Compound & Case & Theory & Remark & Result \\
\hline
1L Al₂Se₂Te (α-In₂Se₃ prototype, bottom→top Se-Al-Se-Al-Te) & relaxed from a polar start, fourfold metal below and sixfold above & r²SCAN & not checked against measurements & lattice constant 3.890 Å; thickness between its outer atomic planes 6.33 Å; height of the middle anion above the metals' mean 0.382 Å; out-of-plane 2D polarization (positive upward) -13.76 pC/m; electrostatic potential step (vacuum above minus below) -1.554 V \\
Si–O bond cleavage in Si(OSiH₃)F₂-OSiH₃ (a cluster model of SiO₂) by OH⁻ in aqueous solution & 1 further explicit water, etchant at 1 mol/L, associative path & ωB97M-V/SMD//B3LYP-D4 & this method missed its lab check; with so few waters the barrier may be far off & gas-phase electronic part of the Gibbs energy barrier at 25 °C 40.6 kJ/mol; continuum solvation part of the Gibbs energy barrier at 25 °C 25.2 kJ/mol; zero-point part of the Gibbs energy barrier at 25 °C -2.8 kJ/mol; thermal enthalpy part of the Gibbs energy barrier at 25 °C -1.9 kJ/mol; entropic (-TΔS) part of the Gibbs energy barrier at 25 °C 4.0 kJ/mol \\